Simulation summary

At the HSE06 hybrid DFT level, an O vacancy with added N near the interface of amorphous Hf0.5Zr0.5O2 on amorphous SiO2 (1.2 Å into the amorphous Hf0.5Zr0.5O2 from interface 1) (remark: one site in one model; a metastable level; the defect moves or rebonds away from this site; includes a wider rearrangement of the stack; an unsure charge correction; this method missed its lab check) shows a thermodynamic transition level ε(+4/+3) relative to the valence band maximum of amorphous Hf0.5Zr0.5O2 of 2.41 eV.